DFT results

## a-Si3N4 (4.3 NH2/nm², 4.3 NH/nm²) vs. a-SiO2 (4.1 OH/nm²), initial uptake of HfCl4 after the inhibitor bis(dimethylamino)dimethylsilane (100 Pa; a layer with a one-molecule gap in each cell wherever it stays), partial pressure of the precursor: 10 Pa
transition-state theory on optB88-vdW//r2SCAN+rVV10 (no better than guessing on published processes) results
remark: r2SCAN+rVV10 missed its lab check on sticking probabilities; first steps on ideal surfaces, not a film's selectivity; one patch of a glass that a learned potential made; the slab has a lower form; this approach missed its lab check on selectivity; uptake on Si3N4 may be too high; uptake on SiO2 may be too high
log10(R_Si3N4/R_SiO2) for uptake at 150 °C: 0.1
log10(R_Si3N4/R_SiO2) for uptake at 250 °C: 0.5
log10(R_Si3N4/R_SiO2) for uptake at 350 °C: 1.0